Simulation summary

Within r2SCAN, an N vacancy complexed with added fluorine near the interface of a Si₃N₄ film with its Si(001) substrate (0.1 Å into the Si from interface 1) (remark: one site in one model; not checked against measurements) is found to have a binding energy (positive if bound) relative to interstitial F 4.5 Å into the amorphous Si3N4 (Fermi level at the VBM of Si) of 2.76 eV, a binding energy (positive if bound) relative to interstitial F 4.5 Å into the amorphous Si3N4 (Fermi level at mid-gap of Si) of 2.48 eV and a binding energy (positive if bound) relative to interstitial F 4.5 Å into the amorphous Si3N4 (Fermi level at the CBM of Si) of 1.90 eV.